Within GGA-PBEsol, hexagonal RbNbO3 with 4H stacking (at zero stress) (remark: not checked against measurements; the perovskite cell is probably only metastable; the 4H hexagonal cell's phonons weren't tested) is found to have an energy relative to the perovskite phase of 175.9 meV per formula unit.